{"compound": "rhombohedral ZnGaPS", "space_group": "R3m, #160", "method": "hybrid DFT (HSE06)", "mean atomic volume [Å³/atom]": 20.2}
{"compound": "orthorhombic Sr₂Ga₂O₅", "space_group": "Pbam, #55", "method": "DFT (r2SCAN)", "mean atomic volume [Å³/atom]": 12.8}